Computed values

hybrid DFT (HSE06) gives Rh2O3(II)-type indium(III) oxide (+4.5% (001) biaxial strain) a theoretical electronic band gap of 1.93 eV. Experiment gives unstrained In2O3 (cubic, Ia-3) a band gap of 2.8 eV. DSH gives Rb3KNa4S4 (rubidium potassium sodium sulfide) in I4mm a theoretical electronic band gap of 4.70 eV. hybrid DFT (HSE06) predicts that yttrium sesquiselenide (Y2Se3) in C2/m (-1.5% (001) biaxial strain) has a theoretical electronic band gap of 1.98 eV. hybrid DFT (HSE06) gives Ga2Al2PSb3 in P3m1 (in the unit cell of Ga2Al2PAs3) a theoretical electronic band gap of 0.42 eV. HSEsol gives intermetallic HfAg5 in P4/mmm a theoretical electronic band gap of 0.00 eV. HISS+SOC predicts that intermetallic Ag2CuSn in P4/mmm has a theoretical electronic band gap of 0.00 eV. hybrid DFT (HSE06) gives PbGe3Sn2S2Se4 in Amm2 a theoretical electronic band gap of 0.61 eV. DFT (LDA) predicts that TiNb2RuN2 (titanium niobium ruthenium nitride) in Imm2 has a theoretical electronic band gap of 0.00 eV.